Simulation summary

amorphous indium-zinc oxide (5:1 In:Zn), O atom (bonded to 3 In and 1 Zn; 3.01 Å from the defect) at an O vacancy holding one H (charge -1; as H on metal; the missing O was bonded to 4 In; nearest metals In at 1.7 Å, In at 2.4 Å, In at 2.4 Å, In at 2.8 Å and Zn at 3.4 Å) by LAK on r²SCAN geometries (remark: such values missed their lab check; a learned potential made the glass; metals trap two of the electrons, and in HSE06 such forms are almost never as stable as charge +1) → ¹⁷O quadrupole coupling constant (C_Q) 2.40 MHz
C in Fd-3m, No. 227, substitutional Al dopant neighboring a substitutional Al dopant, charge 0, atom: C with 3 C at 1.51 to 1.52 Å and 1 Al at 1.84 Å, 1.8 Å from the defect by r²SCAN ΔSCF (remark: such values missed their lab check; one k-point can split like atoms by about 0.3 eV) → change in carbon 1s binding energy from its perfect-crystal value -2.45 eV, initial-state component of the carbon 1s XPS chemical shift, referenced to the defect-free host -2.52 eV, ΔE$_B$(C 1s) due to final-state effects (vs. the pristine host) 0.07 eV
α-Al2O3 in R-3c, Ga on Al's site next to a vacancy of Al, charge 0, spin 3/2, about C1 symmetry, nucleus: Ga with 6 O at 1.87 to 2.06 Å, part of the defect, 2.03 Å from the atom with the most spin by PBEsol on HSE06 geometries (remark: a state with opposed spins is lower; the ground state is unsure; the isotropic part lacks core polarization) → A$_{iso}$(⁶⁹Ga) -23.3 MHz, ⁶⁹Ga anisotropic hyperfine parameter b (A∥ = a + 2b) 0.67 MHz
[Co(C$_3$H$_4$N$_2$)$_2$(H$_2$O)$_4$]3+ (solvent: water), octahedral, singlet, ligand bound by 2 ring N, protonated at ring N ×2; ligand, in any protonation state: pyrazole by ωB97M-V/SMD//B3LYP-D4 with 12 explicit outer waters → summed IAO partial charge of the outer waters 0.78 e
A-type La$_2$O$_3$, Zr-for-La substitution neighboring a F-for-O substitution, in its lowest form at each charge by HSE06 (remark: the supercell may bias an open shell's anisotropy; a charge isn't stable at this strain; not checked against measurements) → (+2/+1) charge transition level above the VBM at +2% biaxial strain in the (001) plane 4.491 eV
initially bare α-quartz SiO2(0001), closed by siloxane bridges, after replacing 1.4 O per nm² by 2 Cl each, reaction O(surface) + 2 HCl(g) → 2 Cl(surface) + H2O(g), 1.44 nm² cell by r²SCAN+rVV10 (remark: not checked against measurements; a rebuilt layer, which a real surface needn't reach) → average ΔE of reaction over the coverage range from zero to the present coverage 0.11 eV, average reaction energy from 0.7 per nm² to this coverage 0.14 eV
amorphous indium-gallium oxide (3:1 In:Ga), Ga atom (bonded to 4 O; 4.00 Å from the defect) at an O vacancy (charge +2; the missing O was bonded to 2 In and 1 Ga; nearest metals In at 2.3 Å, Ga at 2.3 Å, In at 2.4 Å, Ga at 3.2 Å and In at 3.4 Å) by r2SCAN (remark: not checked against measurements; a learned potential made the glass; includes a lasting rearrangement of the glass; without the cell's charged background, about 0.2 eV higher per unit of positive charge; with the core hole its sign may differ) → Ga 1s XPS binding energy shift (initial-state approximation) referenced to the mean of all Ga sites in the defect-free film 0.29 eV, initial-state gallium 1s core-electron binding energy minus that of the same atom without the defect 0.42 eV
breaking of the Mo-O bond in a cluster model of MoO$_3$, MoO$_2$(OH)-OMoO$_2$OH, on reaction with F⁻ in the aqueous phase, 3 further explicit waters, etchant at 1 mol/L, a path on which the metal first binds the new group by ωB97M-V/SMD//B3LYP-D4 (remark: this method missed its lab check; includes the metal's uptake of water; the metal may hold too few waters; forms with a further bridge, which can be much lower, were left out) → relative free energy of the pre-cleavage intermediate carrying a new non-aqua ligand on the metal (25 °C, sum of isolated reactants set to zero) -47.9 kJ mol⁻¹, Gibbs free energy ΔG at 25 °C of the second transition state, in which the Mo–O bond breaks and H is transferred, referenced to infinitely separated reactants -12.3 kJ mol⁻¹, product-complex free energy at 25 °C, referenced to the free reactants -29.1 kJ mol⁻¹
TiN(111)/orthorhombic Hf$_{0.5}$Zr$_{0.5}$O$_2$/TiN(111) stack with 5.6 additional O atoms per nm², O atom (bonded to 2 Hf at 2.08 to 2.14 Å and 2 Zr at 2.27 to 2.38 Å; 2.9 Å from the defect's centre; 3.7 Å into the orthorhombic Hf0.5Zr0.5O2 from the electrode's outer plane that the polarization points towards) at interstitial O (1.2 Å outside the electrode's outer plane that the polarization points towards) in a stack by r2SCAN (remark: one small model of the interface; the oxide has a head-to-head domain wall; includes a wider rearrangement of the stack; atoms move off their sites) → O Bader charge (ground state) -1.35 e
bare Mo(110) surface, band of the rock of CH3 bonded to Pt (the higher in wavenumber of 2 such; one mode per cell) at the reacting site after the step Pt(MeCp)Me3 → Pt(MeCp)Me2* + Me*, 1.1 nm² cell by rev-vdW-DF2 (remark: such values missed their lab check in r2SCAN+rVV10; other bonds also changed, which the equation doesn't show; the product may have lower forms) → ν̃_harm 779 cm^-1
gas-phase reaction Co(Me-amd)3 + H2O → Co(OH)(Me-amd)2 + HMe-amd, Me-amd: N,N'-dimethylacetamidinato by ωB97M-V//PBE0-D3(BJ) (remark: not checked against measurements) → ΔG (500 K, 1 bar) 38 kJ mol⁻¹, ΔG (700 K, 1 bar) 20 kJ mol⁻¹
dissociation of adsorbed H$_2$O into OH* and H* on Ir(211) bearing 1.6 hexafluoroacetylacetonate per nm², 1.82 nm² cell, hfac: hexafluoroacetylacetonate by optB88-vdW//rev-vdW-DF2 (remark: the same calculation in rev-vdW-DF2 missed its lab check on clean surfaces' barriers) → activation energy from the adsorbed reactant 0.90 eV, E$_{TS}$ − E(separately adsorbed products) 1.23 eV